According to r2SCAN+rVV10, the reaction ZrBr2* + F* + HBr(g) → ZrBr3* + HF(g) at a top Zr atom (originally bonded to 6 F) on amorphous-phase ZrF4 (1.39 nm² cell) (remark: not checked against measurements; a state may be metastable; one site of one small amorphous model) has a reaction energy of the ligand's uptake of 0.84 eV.
According to ωB97M-V//r2SCAN+rVV10, the reaction Hf(acac)2* + F* + Sn(acac)2(g) → Hf(acac)3* + SnF(acac)(g) at a top Hf atom (originally bonded to 6 F) on amorphous HfOF2 (1.39 nm² cell) (remark: not checked against measurements; a state may be metastable; crowded by its periodic images; one site of one small amorphous model) has a reaction energy of the ligand's uptake of -0.49 eV.
According to RPBE//r2SCAN+rVV10, the reaction La* + Cl* + NH3(g) → La(NH2)* + HCl(g) at a top La atom (originally bonded to 8 Cl) on (10-10) facet of LaCl3 (1.96 nm² cell) (remark: not checked against measurements) has a reaction energy of the ligand's uptake of 1.17 eV.
According to HSE06-D3(BJ)//r2SCAN+rVV10, the reaction Sn(CH3)2* + F* + Al(CH3)3(g) → Sn(CH3)3* + AlF(CH3)2(g) at a top Sn atom (originally bonded to 5 O and 1 F) on fluorinated rutile SnO2(110) slab with 9.3 surface F per nm² (1.29 nm² cell) (remark: not checked against measurements; a state may be metastable; sensitive to the slab's thickness) has a reaction energy of the ligand's uptake of -0.79 eV.
According to rev-vdW-DF2//r2SCAN+rVV10, the reaction In(CF3COO)2* + F* + CF3COOH(g) → In(CF3COO)3* + HF(g) at a top In atom (originally bonded to 6 F) on (01-12) facet of InF3 (1.17 nm² cell) (remark: not checked against measurements; a state may be metastable) has a reaction energy of the ligand's uptake of 0.46 eV.
At the RPBE//r2SCAN+rVV10 level, the reaction ZrBr* + F* + SiBr4(g) → ZrBr2* + SiFBr3(g) at the added Zr atom (originally bonded to 6 F) on β-ZrF4(100) with one added ZrF4 unit (1.54 nm² cell) (remark: not checked against measurements) shows a reaction energy of the ligand's uptake of 0.48 eV.
According to rev-vdW-DF2//r2SCAN+rVV10, the reaction Ga* + Cl* + CF3COOH(g) → Ga(CF3COO)* + HCl(g) at a top Ga atom (originally bonded to 3 N and 2 Cl) on GaN(0001) with three Cl for every four top Ga atoms (1.05 nm² cell) (remark: not checked against measurements; the polar slab has an unscreened field) has a reaction energy of the ligand's uptake of -0.46 eV.
According to rev-vdW-DF2//r2SCAN+rVV10, the reaction Al* + F* + CF3COOH(g) → Al(CF3COO)* + HF(g) at a top Al atom (originally bonded to 6 F) on α-AlF3(01-12) at its sixfold-coordinated site (1.92 nm² cell) (remark: not checked against measurements) has a reaction energy of the ligand's uptake of -0.91 eV.